1. Ni(CH₂CHCH₂)* → Ni(CH₂CHCH)* + H* on the Al-terminated NiAl(100) surface: rev-vdW-DF2 (remark: this method missed its lab check) activation energy (Ea) relative to the adsorbed reactant state 0.85 eV
2. Ru(dmpd)2* → Ru(CH₃C(CH₂)CHC(CH₂)CH₂)(dmpd)* + H* on Ru(101̄5) + 5.9 NH/nm², 1.69 nm² cell, dmpd: 2,4-dimethylpentadienyl: rev-vdW-DF2 (remark: this method missed its lab check on clean surfaces' barriers; the layer rearranges into a higher form than its reference, and a lower one may exist; the search may have missed a lower arrangement of the layer) activation energy (Ea) relative to the adsorbed reactant state 0.51 eV, apparent activation energy relative to the gas-phase reactant -1.24 eV, coverage-induced shift of the transition-state energy from its clean-surface value, both relative to the gas phase 2.78 eV
3. reaction Ta((CH3)3CN)(HN(CH3)2)(N(CH3)2)N* → Ta((CH3)3CN)(N(CH3)2)N* + HN(CH3)2* on N-terminated ε-TaN(10-11): RPBE//rev-vdW-DF2 activation energy (Ea) relative to the adsorbed reactant state 0.37 eV
4. the reaction Ru(acac)3* → Ru(acac)2* + acac* on Al-terminated RuAl(100) precovered with 22.3 Ru per nm², 1.61 nm² cell, acac: acetylacetonate: RPBE//rev-vdW-DF2 (remark: the barrier may be too high, as the path starts above the reactants' lowest state; the search may have missed a lower arrangement of the layer; only an estimate, as no saddle converged) activation energy (Ea) relative to the adsorbed reactant state 0.02 eV, apparent activation energy relative to the gas-phase reactant -3.03 eV
5. reaction Ti(N(CH3)2)2Cl* → Ti(N(CH3)2)Cl* + N(CH3)2* on N/Ti-terminated TiN(100): RPBE//rev-vdW-DF2 activation energy (Ea) relative to the adsorbed reactant state 1.44 eV
6. the reaction Ir(C2H4)2(acac)* → Ir(C2H4)2* + acac* on Ir(211) precovered with 7.7 O per nm², 1.82 nm² cell, acac: acetylacetonate: r²SCAN+rVV10//rev-vdW-DF2 (remark: the same calculation in rev-vdW-DF2 missed its lab check on clean surfaces' barriers; the barrier may be too high, as the path starts above the reactants' lowest state; only an estimate, as no saddle converged) activation energy (Ea) relative to the adsorbed reactant state 1.47 eV, apparent activation energy relative to the gas-phase reactant -1.25 eV, coverage-induced shift of the transition-state energy from its clean-surface value, both relative to the gas phase 2.50 eV
7. the reaction RhCl(PF3)2* → Rh(PF3)2* + Cl* on Rh(100): optB88-vdW//rev-vdW-DF2 (remark: the same calculation in rev-vdW-DF2 missed its lab check; a bond is so stretched that an adsorbate may be little more than its pieces; it probably has a faster way to split) activation energy (Ea) relative to the adsorbed reactant state 0.22 eV
8. CH₂CHCH(a) → C₂H₂(a) + CH₂(a), CoSi₂(110), Co/Si termination: RPBE//rev-vdW-DF2 activation energy (Ea) relative to the adsorbed reactant state 1.29 eV